Calculated properties

Crystal  Space group  Case  Functional  Result
Zr₂SnP  P6₃/mmc, hexagonal  -  r²SCAN  average DOS within approximately ±0.2 eV of the Fermi level 0.672 states/eV per atom
MgY2Cu2  P4/mbm  -  r²SCAN  average DOS within approximately ±0.2 eV of the Fermi level 1.000 states/eV per atom
PtNb2S4Se2  C2/m  +1.2% biaxial strain in the (010) plane  GFN1-xTB (tight binding)  average DOS within approximately ±0.2 eV of the Fermi level 0.304 states/eV per atom
CaNi₄Ga₃  R3̄m, rhombohedral  -  r²SCAN-L  average DOS within approximately ±0.2 eV of the Fermi level 0.547 states/eV per atom
MgRh₄Ga₃  R3̄m, rhombohedral  external pressure of 8 GPa  optPBE-vdW  average DOS within approximately ±0.2 eV of the Fermi level 0.178 states/eV per atom
MoRh₈  I4/mmm, tetragonal  (001) biaxial strain, ε = -2%  MS-B86bl  average DOS within approximately ±0.2 eV of the Fermi level 0.940 states/eV per atom
Ir₅Pt  P4/mmm, tetragonal  -  WC  average DOS within approximately ±0.2 eV of the Fermi level 1.030 states/eV per atom
HfWSiGe  P2₁/m, monoclinic  -  optB88-vdW  average DOS within approximately ±0.2 eV of the Fermi level 0.470 states/eV per atom
La₃SnN₂  I4/mmm, tetragonal  external pressure of 3 GPa  HSE12s  average DOS within approximately ±0.2 eV of the Fermi level 0.361 states/eV per atom
Fe2PtPdNi2  P4/mmm  -  SCAN  average DOS within approximately ±0.2 eV of the Fermi level 0.905 states/eV per atom; spin polarisation near the Fermi level -63.98 %; largest single-site spin moment (m_max) 3.128 μ_B
Nb2SiC  P63/mmc  -  r²SCAN+SOC  average DOS within approximately ±0.2 eV of the Fermi level 0.323 states/eV per atom
Sc₃GaO  C2/c, monoclinic  -  HSE  average DOS within approximately ±0.2 eV of the Fermi level 0.316 states/eV per atom; total-energy difference E − E_Pm3̄m 42.31 meV/atom
ZrNb  Pmm2, orthorhombic  in the TaNb lattice  HSE  average DOS within approximately ±0.2 eV of the Fermi level 1.302 states/eV per atom
ScSi₂  Cmcm, orthorhombic  +4.5% shear deformation between [010] and [100]  r²SCAN  average DOS within approximately ±0.2 eV of the Fermi level 0.359 states/eV per atom; strain energy 8.861 meV/atom; tangential stress 3.709 GPa
Fe₄IrCd₅  P4/mmm, tetragonal  -  GGA-PBEsol  average DOS within approximately ±0.2 eV of the Fermi level 0.809 states/eV per atom; spin polarisation near the Fermi level -59.03 %; largest single-site spin moment (m_max) 2.553 μ_B
HfFe₅  F4̄3m, cubic  (001) biaxial strain, ε = -1%  GGA-PBEsol  average DOS within approximately ±0.2 eV of the Fermi level 0.924 states/eV per atom; spin polarisation near the Fermi level -23.12 %; largest single-site spin moment (m_max) 2.754 μ_B; magnetocrystalline anisotropy energy (MAE, easy axis positive) 0.009 meV/atom; magnetocrystalline anisotropy energy density (positive for an easy axis) 0.113 MJ/m³; m_L (most magnetic element) 0.054 μ_B